Simulation summary

DFT-HSE06 predicts that substitutional titanium on the hafnium site in monoclinic HfO2 (charge -1, spin 1/2, about C1 symmetry, nucleus: O with 2 Hf at 2.00 to 2.09 Å and 1 Ti at 2.05 Å, 2.05 Å from the atom with the most spin) has a ¹⁷O A_iso of 4.37 MHz, an A_dip(¹⁷O) (A∥ = A_iso + 2A_dip) of -2.17 MHz, a ¹⁷O quadrupole coupling constant of 0.94 MHz, an asymmetry parameter η of 0.75, a Voronoi spin population of the atom of 0.017 electrons and a PAW-sphere s spin population of the atom of -0.001 electrons.

DFT-HSE06 predicts that the vacancy-aluminum pair (V(O)–Al(Si)) in α-quartz SiO2 (space group P3_221, no. 154) (charge 0, spin 1/2, about C1 symmetry, nucleus: O with 1 Si at 1.60 Å and 1 Al at 1.69 Å, 3.93 Å from the atom with the most spin) (remark: this charge is never the stable one) has a ¹⁷O A_iso of -14.1 MHz, an A_dip(¹⁷O) (A∥ = A_iso + 2A_dip) of -2.27 MHz, a ¹⁷O quadrupole coupling constant of -4.02 MHz, an asymmetry parameter η of 0.16, a Voronoi spin population of the atom of 0.017 electrons and a PAW-sphere s spin population of the atom of 0.002 electrons.